- InCl in Cmcm, no. 63, (001) face, 6.8 Å film: HSE06@PBE IP 5.65 eV
- Sr3CrN3 in P63/m, (0001) surface, 10.4 Å film: GGA-PBEsol IP 2.50 eV